Simulation summary

a free-standing (111) film of 3 cation layers cut from polar orthorhombic (Pca21) ZrO2, polar axis c, with 4 H2O taken up on each face and 1 × (H⁺ taken off on the positive face and H⁺ added on the negative face) per 46 Å² cell by r2SCAN+rVV10 (remark: not checked against measurements) → average cation–OH bond length for 2-fold coordinated OH on the negative polar surface 2.23 angstrom, average net Bader charge of 2-fold cation-coordinated OH at the negative polar surface -0.71 e, mean Bader charge of H2O bound to no cations (at the polarization's negative face) -0.01 e, average length of the bond from H2O to its 1 coordinating metal ion at the negative polar termination 2.38 angstrom, avg. Bader partial charge of H2O (bound to 1 cation, negative polar surface) 0.00 e
the gas-phase dissociative ionization e⁻ + TMCTS → C4H15O4Si4⁺ (SMILES C[Si]1O[SiH](C)O[SiH](C)O[SiH](C)O1) + H + 2 e⁻, parent molecule: 2,4,6,8-tetramethylcyclotetrasiloxane by r2SCAN-D4//ωB97X-D3(BJ) (remark: not checked against measurements) → Eth (thermochemical, 0 K) 9.72 eV
Al(C2H5)(hfac) adsorbed on Al-terminated θ-CuAl2(001), hfac: hexafluoroacetylacetonate by optB88-vdW//rev-vdW-DF2 (remark: the same calculation in rev-vdW-DF2 missed its lab check) → ΔEf (vs. Al(s), CH4(g), H2O(g), HF(g), H2(g)) 6.29 eV
Sb-substituted SiGe (F-43m, 3.7% Sb occupancy on the Si site, 8.7×10²⁰ cm⁻³), ordered-alloy model without spin-orbit coupling, periodic arrangement of neutral dopant atoms, undoped bulk r2SCAN cell dimensions by r²SCAN (remark: not checked against measurements) → rms electron–impurity matrix element times supercell volume at momentum transfer 1.07 Å⁻¹, 0.12 eV from the band edge 28 eV Å³
cluster of 3 Rh atoms on a single layer of 1T-HfS2, most stable structure found, including reactions with the surface by GGA-PBEsol (remark: the same calculation in r2SCAN+rVV10 missed its lab check; it reacts with the surface, and a lower structure may well be missing) → Eb = [n E_adatom/slab − E_cluster/slab − (n − 1) E_slab]/n 0.61 eV, energy per atom relative to the bulk metal 0.61 eV, average energy per atom needed to remove all atoms of the cluster from the surface to vacuum as free atoms 6.07 eV
pseudomorphic Cu film on Pd(100) by RPBE (remark: the same calculation in r2SCAN+rVV10 missed its lab check on wetting; the program warned about an electronic state; the slab's magnetism may be an artefact) → per-atom energy of deposited monolayer 1 relative to the unstrained bulk metal (negative if the film wets the substrate) -0.14 eV, differential formation energy per atom of monolayer 2 (reference: unstrained bulk metal) 0.00 eV, differential formation energy per atom of monolayer 3 (reference: unstrained bulk metal) 0.02 eV, energy per unit area to cover the bare substrate with one monolayer taken from the bulk metal -0.28 J m-2, −E_ads per atom for the first monolayer, relative to free atoms (positive = bound) 3.18 eV, first-monolayer subsurface energy relative to the surface overlayer, per atom (negative if burial is favoured) -0.11 eV
amorphous SiO2 with 4.1 OH/nm², reaction O-[C3H9Si]* + HfCpCl3 → O-Hf(C5H5)Cl2* + [C3H9Si]Cl (HfCpCl3 = trichloro(cyclopentadienyl)hafnium) at a full inhibitor layer of (dimethylamino)trimethylsilane (bound by SiMe3(NMe2) + H* → SiC3H9* + C2H7N; 2.8 per nm²), 1.45 nm² supercell, gas pressure 10 Pa by transition-state theory on r2SCAN+rVV10 (remark: not checked against measurements; one patch of a glass that a learned potential made; the slab has a lower form; with estimated vibrations) → base-10 logarithm of the per-site net rate in s⁻¹ at 150 °C, assuming no competing reactions -19.7, base-10 logarithm of the per-site net rate in s⁻¹ at 250 °C, assuming no competing reactions -16.4, base-10 logarithm of the per-site net rate in s⁻¹ at 350 °C, assuming no competing reactions -14.1
intermediate in the aqueous cleavage of the Si-O bond of SiH(OH)2-OSiH3 (a cluster model of hydrogen silsesquioxane) by F⁻, 3 further explicit waters, etchant at 1 mol/L, associative path; at this point: adduct by ωB97M-V/SMD//B3LYP-D4 → Wiberg bond index (WBI) for the Si-O bond to the departing group 0.53, central Si atomic charge (IAO) 1.68 e, IAO charge q(O) of the leaving atom -1.03 e, Wiberg bond order of the new Si–F bond 0.45
gas-phase reaction SiI4 → SiI2 + I2 by RPBE//PBE0-D3(BJ) (remark: not checked against measurements) → ΔH_rxn at 298 K 220.3 kJ mol⁻¹
electron ionization of gaseous MoS with loss of a neutral sulfur atom to leave Mo⁺ + 2e⁻ by PBE0-D3(BJ)//ωB97X-D3(BJ) (remark: not checked against measurements) → Eth (thermochemical, 0 K) 10.87 eV
the gas-phase reaction Ti(NiPr2)4 → Ti(NHiPr)(NiPr2)3 + propene by ωB97M-V//PBE0-D3(BJ) (remark: not checked against measurements) → one-step activation enthalpy at 298 K 285.9 kJ mol⁻¹, ΔG‡ (298 K, 1 bar), one step 283 kJ mol⁻¹, ΔG‡ (500 K, 1 bar), one step 282 kJ mol⁻¹, ΔG‡ (700 K, 1 bar), one step 280 kJ mol⁻¹
hafnon (HfSiO4), N_i defect, lowest-energy state along the hop path by GGA-PBEsol (remark: a rival form or path lies close; not checked against measurements) → defect relaxation volume in charge state -3 at EF = E_VBM 5.5 Å³, Ω_rel for q = -3 with EF at the conduction-band minimum -5.5 Å³
unsupported (101) nanosheet comprising 8 cationic layers of m-HfO2 (P21/c), 2 H2O adsorbed on each surface per 41 Å² cell by PBEsol on r2SCAN+rVV10 geometries (remark: not checked against measurements) → relative energy (references: bulk monoclinic P21/c and free H2O, 0 K) 96.6 meV per cation
C (Fd-3m), interstitial Ti, neutral, 1e20 defects/cm³, 300 K, relaxation-time approximation by PBEsol (partly with r2SCAN force constants) + T-matrix and Boltzmann transport (remark: the same calculation in r2SCAN missed its lab check; from a small supercell, whose images affect the defect strongly) → frequency up to which the spectral thermal conductivity integrates to 50% of κ_lat 4.6 THz, cutoff phonon mean free path for 50% accumulation of κ_lat 2000 nm
decomposition of Al(N(CH3)2)2I* to Al(N(CH3)2)I* and N(CH3)2* on the Al/Sc-terminated (111) surface of Al3Sc by harmonic transition-state theory on RPBE//rev-vdW-DF2 → lg(k_fwd/s⁻¹) at 200 °C 6.0, lg(k_fwd/s⁻¹) at 300 °C 7.2, lg(k_fwd/s⁻¹) at 400 °C 8.1, common logarithm of the rate constant of the back reaction in s⁻¹ per site, at 300 °C and unit coverages 5.3, log10 of the reactive uptake coefficient per gas-surface collision at T = 300 °C -8.2
gas-phase dissociation RuCp(allyl) → RuCp + allyl by ωB97M-V//ωB97X-D3(BJ) (remark: not checked against measurements) → bond dissociation energy at 0 K 3.79 eV
LaPd2Si2 (I4/mmm) by PBEsol + Boltzmann transport (remark: the same calculation in r2SCAN missed its lab check) → a-axis phonon-limited resistivity at 673 K 62.0 uOhm cm, ρph along the c axis at 673 K 27.0 uOhm cm, phonon-limited electrical resistivity at 673 K, averaged over directions 43.3 uOhm cm
Si–N scission by HF(aq) at Si(OH)2-NH in cyclo-Si(OH)2NH(SiH2NH)2 (Si3N4 cluster model), plus 3 explicit H2O, etchant conc. 1 M, proceeding associatively by B3LYP-D4/C-PCM (remark: this method missed its lab check; ωB97M-V's Si-N barriers are far below those from measured etch rates) → Gibbs energy change at 25 °C on going from the structure at the foot of the ωB97M-V barrier to the one at its top 44.7 kJ mol⁻¹
the reaction CH3C* → CH3* + C* on Al/Co-terminated CoAl(110) by optB88-vdW//rev-vdW-DF2 (remark: not checked against measurements) → ΔEr (each adsorbed species calculated separately) 0.70 eV
gaseous C2F5Br⁻, doublet, anion of: bromopentafluoroethane by ωB97X-D3(BJ) → min. signed Hirshfeld charge on one F atom -0.12 e, max. Hirshfeld charge on one F atom -0.09 e, min. signed Hirshfeld charge on one C atom 0.00 e, max. Hirshfeld charge on one C atom 0.16 e, Hirshfeld charge of the bromine atom -0.63 e, minimum F atomic spin population (Hirshfeld) 0.00
wurtzite AlN, Ru_Al defect, minimum-energy configuration at every charge state by DD-r2SCAN (remark: not checked against measurements) → defect relaxation volume in charge state +1 at EF = E_VBM 3.5 Å³, Ω_rel for q = +1 with EF at the conduction-band minimum 10.5 Å³, gradient of formation energy against tensile biaxial strain, (001) plane, charge +1, p-type limit (EF at VBM) -20 meV/%, slope of defect formation energy vs. tensile strain, uniaxial stress along [100], charge +1, Fermi level at the valence band edge -7 meV/%
zinc-blende Ge0.5Si0.5 (F-43m), C_Ge defect by r²SCAN → Bader charge of the C atom in charge state 0 -2.39 e
Si(100)-(2×1), with one Br on each dimer atom, etch step (*Si)2(*SiBr)SiBr + HF(g) → (*Si)2(*SiBr)SiF + HBr(g) (HF replacing Br), 1.18 nm² cell by transition-state theory on r2SCAN+rVV10 (remark: this method missed its lab check on barriers) → log₁₀ of the barrier-crossing rate (s⁻¹ per free site) from the gas phase at 25 °C and 1 Torr -11.0, log₁₀ of the barrier-crossing rate (s⁻¹ per free site) from the gas phase at 250 °C and 1 Torr -5.0, log₁₀ of the barrier-crossing rate (s⁻¹ per free site) from the gas phase at 600 °C and 1 Torr -1.7, log10 of the rate constant in s⁻¹ for reaction from the adsorbed state at 25 °C -4.9, log10 of the rate constant in s⁻¹ for reaction from the adsorbed state at 250 °C 2.6
interstitial H in amorphous Ga-Zn oxide (Ga:Zn = 5:1), charge -1, with H bonded to Ga at 1.55 Å, and 2.56 Å from the nearest O by r²SCAN (remark: a learned potential made the glass; this method's wavenumbers just missed their lab check) → highest harmonic vibrational frequency of H 1984 cm⁻¹, QTAIM charge of H -0.41 e